With r²SCAN-D4//ωB97X-D3(BJ), we obtain for gaseous Ir(O)H2⁺ (triplet, cation of: dihydridooxoiridium) (remark: the singlet is spin-contaminated, so the true gap is probably about twice this) an electronic energy of the singlet state with respect to the triplet state of 0.31 eV. With r²SCAN+rVV10, we obtain for tricarbonyl(trimethylenemethane)ruthenium adsorbed on a full inhibitor layer of acetic acid (bound by AcOH + NH2* → C2H3O2* + NH3; 4.3 per nm²), less one molecule per cell, on amorphous Si3N4 with 4.3 NH2 and 4.3 NH per 100 Å² of surface (supercell area of 1.16 nm²) (remark: not checked against measurements; one patch of a glass that a learned potential made; the slab has a lower form) a molecular ΔE_ads (negative for binding) of -0.70 eV. Calculations on gaseous MoCl2(NCMe)2⁺ (cation of: bis(acetonitrile)dichloromolybdenum) with ωB97M-V//ωB97X-D3(BJ) yield a ground-state spin multiplicity (2S + 1) of 4. With PBEsol on r²SCAN geometries, we obtain for Co migration by the vacancy mechanism in VN [P-6m2] (on N's site, paired with a vacancy of N) (remark: not checked against measurements) a solute–vacancy binding enthalpy at 0 K (positive when the pair is bound) of 1.10 eV. Calculations on layered hexagonal phase of GaN with a scandium cation fraction of 8.33%, constrained to stay flat (epitaxial constraint: wurtzite-phase (0001), biaxial strain +1%, single quasirandom configuration, Ga44Sc4N48) with r²SCAN+rVV10 (remark: not checked against measurements) yield an energy referenced to the wurtzite film of 462.5 meV per formula unit. With HSE06 hybrid DFT, we obtain for the B-Zn pair (B_Si–Zn_Si) in diamond cubic Si (charge 0, spin 1/2, about Cs symmetry, nucleus: Zn with 3 Si at 2.34 to 2.42 Å, part of the defect, 2.42 Å from the atom with the most spin) (remark: the ground state is unsure; probably depends on the cell's size; the isotropic part lacks core polarization) a ⁶⁷Zn Fermi contact parameter a of -25.1 MHz and an axial hyperfine parameter b(⁶⁷Zn) (where A∥ = a + 2b) of 10.4 MHz. Calculations on Al(CH3)3(ads) + TiCl4(ads) → Al(CH3)3Cl(ads) + TiCl3(ads) on Al-terminated γ-TiAl(110) with rev-vdW-DF2 (remark: this method missed its lab check; only an estimate, as no saddle converged; further bonds break past the saddle) yield an E_act vs. separately adsorbed reactants of 1.31 eV. Calculations on CH3NC(CH3)NCH2(a) → CH3NC(CH3)NCH(a) + H(a) on the Ru(10-15) facet with harmonic transition-state theory on r²SCAN+rVV10//rev-vdW-DF2 (remark: the same calculation in rev-vdW-DF2 missed its lab check on barriers) yield a log10 k_fwd (s⁻¹) at 200 °C of 6.6, a log10 k_fwd (s⁻¹) at 300 °C of 7.6, a log10 k_fwd (s⁻¹) at 400 °C of 8.4, a log10 of the reverse reaction rate per site in s⁻¹ at unit coverages and 300 °C of 6.1 and a base-10 logarithm of the reactive sticking coefficient at 300 °C of 0.0.